{"compound": "Si dangling bond with three Si back-bonds in the near-interface region of Si(001) covered by HfSiO4", "system": "0.6 Å into the Si from interface 1, the upper (001) face of Si against HfSiO4, total charge 0, reaction: among the atoms of Si• + HCl, a step that breaks Cl-H and forms Si-H", "method": "LC-ωPBE", "remark": "one path at one site in one model; a more direct path may be much lower; not checked against measurements", "apparent activation energy relative to the separated neutral dangling bond and gas-phase HCl [eV]": 0.99}
{"compound": "Si dangling bond back-bonded to three Si atoms near the SiO2/Si(001) interface (model 3)", "system": "0.8 Å into the Si from interface 2, total charge 0, reaction: Si• + HCl → Si-Cl + H", "method": "LC-ωPBE", "remark": "one path at one site in one model; the released atom ends up bonded, not free; may include a change elsewhere in the stack; not checked against measurements", "apparent activation energy relative to the separated neutral dangling bond and gas-phase HCl [eV]": 1.67, "relative energy of the final state (zero: separated neutral dangling bond and HCl gas molecule) [eV]": 0.62}